Simulation summary

We ran mBJ on LaScAl2O6 [P4/mmm] (+0.75% shear strain between [100] and [001]) and found that its hole effective mass (harmonic mean over directions) is 0.892 mₑ.
When Sc2In3AlN6 [P3m1, trigonal] is calculated with DFT (r2SCAN), the hole effective mass (harmonic mean over directions) is 0.560 mₑ.
When LaAlF6 [Fm-3m, cubic] (+1% uniaxial strain along [110]) is calculated with DFT (PBEsol) (remark: doubtful), the hole effective mass (harmonic mean over directions) is 5.609 mₑ.
When Mg2LiAlTe4 [I-42m] is calculated with DFT (PBEsol), the hole effective mass (harmonic mean over directions) is 0.497 mₑ.